- 3C-silicon carbide, As(Si) defect, net charge +1 per defect, number density 1 x 10^20/cm^3, scattering by free charge carriers excluded: HSE06 (partly with r²SCAN force constants) + T-matrix and Boltzmann transport (remark: the same calculation in r2SCAN missed its lab check on dopants that give free carriers; the defect's scattering is probably a little low; may not be converged in the phonon mesh) lattice thermal conductivity at 300 K (free paths limited by boundaries to 20 nm) 32.1 W/(m K), lattice thermal conductivity at 300 K (free paths limited by boundaries to 100 nm) 73.9 W/(m K), lattice thermal conductivity at 300 K (free paths limited by boundaries to 1000 nm) 134 W/(m K)